{"formula": "AuMnSrP", "sg": "No. 129", "xc": "DFT (r2SCAN)", "magnetic moment per atom [μ_B/atom]": 0.00}
{"formula": "Au2Pd2Fe", "sg": "No. 139", "xc": "DFT (r2SCAN)", "magnetic moment per atom [μ_B/atom]": 0.00}
{"formula": "PuAg2Tl2Se4", "sg": "No. 12", "xc": "r2SCAN+rVV10", "magnetic moment per atom [μ_B/atom]": 0.00}
{"formula": "FeMgBr4", "sg": "No. 12", "xc": "r2SCAN+U+rVV10", "magnetic moment per atom [μ_B/atom]": 0.67}
{"formula": "MnRbPO4", "sg": "No. 4", "xc": "r2SCAN+U", "magnetic moment per atom [μ_B/atom]": 0.00}
{"formula": "NbRuSr4O8", "sg": "No. 65", "xc": "DFT (r2SCAN)", "magnetic moment per atom [μ_B/atom]": 0.00}
{"formula": "IrRhCa2Sb2", "sg": "No. 72", "xc": "DFT (r2SCAN)", "magnetic moment per atom [μ_B/atom]": 0.00}
{"formula": "Yb4Ru7Sb6", "sg": "Im-3m", "xc": "DFT (r2SCAN)", "magnetic moment per atom [μ_B/atom]": 0.22}
{"formula": "UNiNaS3", "sg": "No. 63", "xc": "DFT (r2SCAN)", "magnetic moment per atom [μ_B/atom]": 0.17}
{"formula": "CoNb3S6", "sg": "P6322", "xc": "DFT (r2SCAN)", "magnetic moment per atom [μ_B/atom]": 0.00}
{"formula": "Zn3Ni12Nb", "sg": "No. 123", "xc": "DFT (r2SCAN)", "magnetic moment per atom [μ_B/atom]": 0.23}
{"formula": "PdCuLiO4", "sg": "No. 74", "xc": "DFT (r2SCAN)", "magnetic moment per atom [μ_B/atom]": 0.00}